[HSE06 hybrid DFT] Ta3Ni (Pm-3n, cubic), point defect N_{i}^0, 32-atom host supercell, Ni-rich regime (remark: doubtful: it includes the strain energy of another functional's geometry): formation energy = -0.56 eV